DFT results

NiGe(BO₃)₂ [R3̄, No. 148] by r²SCAN+U+rVV10 (remark: the magnetic order is undecided) -> net magnetic moment μ 0.2 μB/atom
La₇In₃ [Cmmm, No. 65] by r²SCAN+rVV10 (remark: the magnetic order is undecided) -> net magnetic moment μ 0.1 μB/atom
Tl₂₃Mg₄AuCl₃₂ [Cmmm, No. 65] by HSEsol -> net magnetic moment μ 0.0 μB/atom
Li₂ZnSi [P6₃/mmc, No. 194] by r2SCAN meta-GGA -> net magnetic moment μ 0.0 μB/atom